AM05 predicts that Mo has an electronic density of states near the Fermi level (within about 0.2 eV) of 0.606 states/eV per atom, a ⟨v_F⟩ of 8.111 10⁵ m/s, a Voigt–Reuss–Hill shear modulus of 130.6 GPa, an isotropic Young's modulus in the Voigt–Reuss–Hill (VRH) scheme of 340.4 GPa, an elastic stiffness c11 of 507.9 GPa and an elastic stiffness c12 of 177.6 GPa. When it is measured, the shear modulus is 125.6 GPa, the Young's modulus is 325 GPa (bcc), the C11 is 463.7 GPa (single crystal, 273 K) and the C12 is 176 GPa (single crystal, 293 K, ultrasonic).
LAK gives Cd₃O₂Se (space group P3̄m1, No. 164) an electronic density of states near the Fermi level (within about 0.2 eV) of 0.112 states/eV per atom.
GGA-PBE predicts that La₂Ag₄PbGa (space group R3̄m, No. 166) has an electronic density of states near the Fermi level (within about 0.2 eV) of 0.315 states/eV per atom.
r²SCAN gives TiMn2B6 (space group R-3m) an electronic density of states near the Fermi level (within about 0.2 eV) of 0.297 states/eV per atom, a spin polarization near the Fermi level of 38.56 % and a largest single-site spin moment (m_max) of 3.003 μB.
SCAN gives Ti2MnOs (space group Fm-3m) (at 1.5 GPa) an electronic density of states near the Fermi level (within about 0.2 eV) of 0.524 states/eV per atom, a ⟨v_F⟩ of 5.040 10⁵ m/s, a spin polarization near the Fermi level of -54.09 % and a largest single-site spin moment (m_max) of 0.951 μB.
GGA-PBE gives Nb2BAs (space group P63/mmc) an electronic density of states near the Fermi level (within about 0.2 eV) of 0.310 states/eV per atom.
r²SCAN predicts that Ge₇C (space group Amm2, No. 38) has an electronic density of states near the Fermi level (within about 0.2 eV) of 0.098 states/eV per atom.
PW91 predicts that delta-Al3Ni2 (space group P-3m1) (+1.6% uniaxial strain along [0001], other dimensions held) has an electronic density of states near the Fermi level (within about 0.2 eV) of 0.269 states/eV per atom.